- tetragonal Pt₄TaMg₂Si₃ in #115: DFT-HSE06 (remark: doubtful) density of states within about 0.2 eV of the Fermi level 0.255 states/eV per atom
- IrPd7 in Fm-3m: DFT-PBEsol density of states within about 0.2 eV of the Fermi level 1.766 states/eV per atom, shear modulus (Hill average) 70.24 GPa, Young's modulus (Hill average) 191.0 GPa, elastic constant C11 279.9 GPa, elastic constant C12 200.1 GPa, elastic constant C44 102.5 GPa
- tetragonal SnNb₂Ti in #131: PBEsol+SOC density of states within about 0.2 eV of the Fermi level 1.588 states/eV per atom
- Ti3Rh2In3 in P-62m: DFT-r2SCAN density of states within about 0.2 eV of the Fermi level 0.487 states/eV per atom
- trigonal AlGa₂N₂P in #156, under an applied pressure of 20 GPa: PBEsol+D3(BJ) density of states within about 0.2 eV of the Fermi level 0.110 states/eV per atom
- Ta5Pd2 in I4/mmm, +1.2% uniaxial strain along [100]: MS1 density of states within about 0.2 eV of the Fermi level 0.832 states/eV per atom
- rhombohedral Ta₂WSi₂C₅ in #160, same cell size and shape as WTi₂Si₂C₅: DFT (LDA) density of states within about 0.2 eV of the Fermi level 0.396 states/eV per atom
- MoP in P63/mmc, -1% biaxial strain in the (0001) plane: TPSS density of states within about 0.2 eV of the Fermi level 0.423 states/eV per atom, mean Fermi velocity 5.960 10⁵ m/s
- cubic AuCo₄Ta in #216, ISPIN = 1: DFT-r2SCAN density of states within about 0.2 eV of the Fermi level 1.778 states/eV per atom, energy relative to the ferromagnetic start 266.0 meV per Co atom
- tetragonal Cu₈Ge in #139, biaxially strained by +0.5% in the (001) plane: DFT-PBEsol density of states within about 0.2 eV of the Fermi level 0.297 states/eV per atom, energy relative to the unstrained cell 0.256 meV/atom, mean in-plane stress, positive in tension 0.719 GPa
- trigonal VHf₂S₄Se₂ in #156, same cell size and shape as Mo₂VS₄Se₂: rev-vdW-DF2 density of states within about 0.2 eV of the Fermi level 0.290 states/eV per atom, spin polarisation near the Fermi level 15.12 %, largest spin moment on one atom 0.712 μB
- trigonal Pt₃Co₄Fe₃ in #156: DFT-PBEsol density of states within about 0.2 eV of the Fermi level 1.004 states/eV per atom, spin polarisation near the Fermi level -62.56 %, largest spin moment on one atom 2.746 μB
- GaSb3P3As in Pm: DFT-PBEsol density of states within about 0.2 eV of the Fermi level 0.288 states/eV per atom
- tetragonal NiMn₃ in #139, under an applied pressure of 2 GPa: DFT-PBEsol (remark: doubtful) density of states within about 0.2 eV of the Fermi level 1.093 states/eV per atom, mean Fermi velocity 2.842 10⁵ m/s, spin polarisation near the Fermi level 32.55 %, largest spin moment on one atom 1.393 μB
- Co4AgPd in P4/mmm: optB88-vdW density of states within about 0.2 eV of the Fermi level 0.947 states/eV per atom, spin polarisation near the Fermi level -64.99 %, largest spin moment on one atom 1.704 μB
- monoclinic Mo₇Nb₃ in #12: DFT-r2SCAN density of states within about 0.2 eV of the Fermi level 0.533 states/eV per atom